Simulation summary

crystal; space group; system; method; remark; result; experimental value
W2N; P-31m; -1% biaxial strain in the (0001) plane; optB88-vdW; doubtful; density of electronic states g(E) within roughly 0.2 eV on either side of the Fermi level 0.620 states/eV per atom; -
As1 Mg6 Sn1; Amm2; -; RPBE; -; density of electronic states g(E) within roughly 0.2 eV on either side of the Fermi level 0.374 states/eV per atom; -
rocksalt HoSb; -; -; DFT (PBE); -; "density of electronic states g(E) within roughly 0.2 eV on either side of the Fermi level 8.813 states/eV per atom; Fermi velocity averaged over the Fermi surface 0.322 10⁵ m/s; spin polarization around the Fermi energy -96.60 %; largest local magnetic moment (spin contribution) 3.665 μ_B"; ordered moment = 9.3 μB (for Ho)
Ir1 Li1; P-6m2; -; DFT (PBEsol); doubtful; density of electronic states g(E) within roughly 0.2 eV on either side of the Fermi level 0.571 states/eV per atom; -
Cu1 Ga1 S1 Se1; P3m1; -; PBE+D3; -; "density of electronic states g(E) within roughly 0.2 eV on either side of the Fermi level 0.261 states/eV per atom; Fermi velocity averaged over the Fermi surface 2.400 10⁵ m/s"; -
NbP2; I4/mmm; -; vdW-DF-cx; -; "density of electronic states g(E) within roughly 0.2 eV on either side of the Fermi level 0.395 states/eV per atom; Fermi velocity averaged over the Fermi surface 8.343 10⁵ m/s"; -
SrSnP; P-6m2; -; DFT (PBE); -; "density of electronic states g(E) within roughly 0.2 eV on either side of the Fermi level 0.440 states/eV per atom; Fermi velocity averaged over the Fermi surface 6.059 10⁵ m/s"; -
As2 Ba1 Co2; I4/mmm; biaxially strained by +3% in the (001) plane; DFT (PBEsol); -; "density of electronic states g(E) within roughly 0.2 eV on either side of the Fermi level 0.759 states/eV per atom; spin polarization around the Fermi energy 26.71 %; largest local magnetic moment (spin contribution) 0.446 μ_B; strain energy 3.296 meV/atom; average in-plane normal stress (+ tensile, − compressive) 1.401 GPa"; -
Mo1 Nb1 S3; P2₁/m; [001]–[010] shear strain: +1.5%; DFT (r2SCAN); -; "density of electronic states g(E) within roughly 0.2 eV on either side of the Fermi level 0.325 states/eV per atom; strain energy 0.720 meV/atom; τ 0.878 GPa"; -
Fe2 Ni1; Fm-3m; -; DFT (r2SCAN); -; "density of electronic states g(E) within roughly 0.2 eV on either side of the Fermi level 0.760 states/eV per atom; Fermi velocity averaged over the Fermi surface 3.508 10⁵ m/s; spin polarization around the Fermi energy -66.15 %; largest local magnetic moment (spin contribution) 3.077 μ_B"; -
Al1 Mn2 Sb1; P2₁; biaxially strained by +1.6% in the (100) plane; DFT-LDA; -; "density of electronic states g(E) within roughly 0.2 eV on either side of the Fermi level 0.640 states/eV per atom; spin polarization around the Fermi energy -22.86 %; largest local magnetic moment (spin contribution) 2.685 μ_B"; -
Ba2BiTaO6; P4/mmm; at 5 GPa; DFT (r2SCAN); doubtful; density of electronic states g(E) within roughly 0.2 eV on either side of the Fermi level 0.099 states/eV per atom; -